Simulation summary

According to PET-OMat-S+D3(BJ) (machine-learned potential), ordered AlAs0.25Sb0.75 (Pc, monoclinic) has a bulk modulus of 58 GPa.

At the SevenNet-0+D3(BJ) (machine-learned potential) level, Ag2CoMgCs2S4 (C222, orthorhombic) shows a bulk modulus of 23 GPa.

According to SevenNet-l3i5 (machine-learned potential), GaBP2 (P3m1, trigonal) has a bulk modulus of 94 GPa.

At the DFT (PBEsol) level, HgLi2SiS3Se (Cm, monoclinic) shows a bulk modulus of 43 GPa.

At the DFT (PBEsol) level, ThRhAs (thorium rhodium arsenide) (F-43m, cubic) shows a bulk modulus of 134 GPa.

According to PET-OMat-S (machine-learned potential), KMnBiCl6 (potassium manganese bismuth chloride) (P312, trigonal) has a bulk modulus of 14 GPa.

At the DFT (PBEsol) level, La3AgO6 (lanthanum silver oxide) (P2/m, monoclinic) shows a bulk modulus of 122 GPa.

At the DFT (r2SCAN) level, NaLiPb2S3 (Cm) shows a bulk modulus of 24 GPa.